Simulation summary

At the PET-OMat-S (machine-learned potential) level, Ti4FeAl5 (P4/mmm, tetragonal) shows a c44 of 112.6 GPa, a Poisson's ratio from the Hill-averaged bulk and shear moduli of 0.247, a polycrystalline longitudinal elastic wave velocity v_l of 7.125 km/s, a transverse sound velocity v_t of the polycrystalline aggregate of 4.131 km/s and an elastic Debye temperature θ_D of 549.0 K.